Q: What does DFT (r2SCAN) give for an In atom (neighbours O at 2.13, 2.13, 2.18, 2.20, 2.23 and 2.37 Å; nearest metal Ga at 2.99 Å; 4.37 Å from the defect) at interstitial H (charge 0; as H on metal; nearest metals Zn at 1.7 Å, In at 2.2 Å, Ga at 2.7 Å, Ga at 3.1 Å and Ga at 3.2 Å) in amorphous InGaZnO4 (remark: a learned potential made the glass; the structure isn't a minimum in HSE06; this method's Ga and In couplings were 30 to 70% too small in two measured radicals; the isotropic part lacks core polarization; this form is never the stable one in HSE06)?
A: The A_iso(¹¹⁵In) is -24.4 MHz, the ¹¹⁵In HFCC (smallest-magnitude principal component) is -23.9 MHz, the ¹¹⁵In HFCC (intermediate-magnitude principal component) is -24.6 MHz and the ¹¹⁵In A-tensor principal value (largest by absolute value) is -24.8 MHz.